{"formula": "bare W(110) against amorphous Si3N4 having 4.3 NH2 and 4.3 NH sites per nm²", "case": "initial uptake of bis(tert-butylimido)bis(dimethylamido)molybdenum after the inhibitor butanal (100 Pa; a layer with a one-molecule gap in each cell wherever it stays), precursor pressure of 10 Pa", "xc": "transition-state theory on optB88-vdW//r2SCAN+rVV10 (no better than guessing on published processes)", "remark": "r2SCAN+rVV10 missed its lab check on sticking probabilities; first steps on ideal surfaces, not a film's selectivity; one patch of a glass that a learned potential made; the limits are for a further step that takes 1 s or no time; the slab has a lower form; this approach missed its lab check on selectivity; uptake on W(110) is rough", "lower estimate of log10 of the relative uptake rate, W(110) vs. Si3N4, at T = 350 °C": -12.7, "upper limit of the log10 uptake-rate ratio W(110)/Si3N4 at 350 °C": -10.6}